## Mg4MoTeO10 (Amm2)
MACE-MPA-0 (machine-learned potential) results
volume: 12.4 Å³ per atom

## CdHg2SeTe2 (P3m1)
SCAN+rVV10 results
energy of formation: -0.24 eV per atom

## Au2Cu2TiS4 (I-42m)
evGW0@r²SCAN results
calculated smallest direct gap: 1.322 eV

## MgZnGeO4 (Imma)
PBEsol results
static permittivity: 10.9

## LaRhTe (F-43m)
PBEsol results
volume: 24.6 Å³ per atom

## Ti2WPt (Fm-3m)
PBEsol results
Drude plasma energy (mean over directions): 3.034 eV
resistivity times mean free path, ρλ (mean over directions): 24.75 10⁻¹⁶ Ω m²
Poisson's ratio (Hill average): 0.302
longitudinal speed of sound in a polycrystal: 5.191 km/s
transverse speed of sound in a polycrystal: 2.766 km/s
elastic Debye temperature: 372.1 K

## rock salt magnesium selenide (Fm-3m)
mTASK results
calculated smallest direct gap: 5.458 eV
measured: MgSe (zincblende, F-43m): band gap = 4.0 eV

## Au3Al2 (I4/mmm)
PBEsol results
volume: 16.3 Å³ per atom

## ordered Ta0.5Nb0.5CoSi (P-4m2)
SevenNet-0 (machine-learned potential) results
highest zone-centre vibration of the computed cell: 325.4 cm⁻¹
energy of mixing from NbCoSi and TaCoSi in the F-43m structure: -3.466 meV/atom

## Rh5Co (P4/mmm), at 3 GPa
r²SCAN results
remark: doubtful
volume: 13.2 Å³ per atom

## SnPbTi2O6 (P4mm)
HSE06 results
calculated smallest direct gap: 3.385 eV

## SrMg2Cu (R3m)
PBEsol results
resistivity times mean free path, ρλ (mean over directions): 12.49 10⁻¹⁶ Ω m²
resistivity times mean free path, ρλ (in the basal plane): 11.02 10⁻¹⁶ Ω m²
resistivity times mean free path, ρλ (along c): 17.06 10⁻¹⁶ Ω m²
Poisson's ratio (Hill average): 0.310
longitudinal speed of sound in a polycrystal: 3.854 km/s
transverse speed of sound in a polycrystal: 2.023 km/s